Lu₃Ni₄Ir₂B₃ (space group C2, No. 5) by DFT-PBE → net magnetic moment μ 0.0 μB per atom
BaSn₃ (space group Pm3̄m, No. 221) by DFT-PBE → net magnetic moment μ 0.0 μB per atom
AuAlGeS4 (space group I-4) by r2SCAN+rVV10 → net magnetic moment μ 0.0 μB per atom
Li3Ag3In2 (space group R3m) by DFT-r2SCAN → net magnetic moment μ 0.0 μB per atom
rubidium tetrathiotungstate (space group Pnma, No. 62) by r2SCAN+rVV10 → net magnetic moment μ 0.0 μB per atom
Sr2GaTaO6 (space group I4/m) by DFT-PBEsol → net magnetic moment μ 0.0 μB per atom
Nb₃SbTe₃ (space group P6₃/m, No. 176) by r2SCAN+rVV10 → net magnetic moment μ 0.0 μB per atom
TaPd (space group P4/nmm) by DFT-r2SCAN → net magnetic moment μ 0.0 μB per atom
HgBr₂Cl₄ (space group P2/m, No. 10) by DFT-PBE → net magnetic moment μ 0.0 μB per atom
CsBOF₂ (space group Cmc2₁, No. 36) by DFT-r2SCAN → net magnetic moment μ 0.0 μB per atom
Li₂TiP₂ (space group P3̄m1, No. 164) by DFT-PBEsol → net magnetic moment μ 0.0 μB per atom
Zr₃C₂ (space group R3̄c, No. 167) by DFT-r2SCAN → net magnetic moment μ 0.0 μB per atom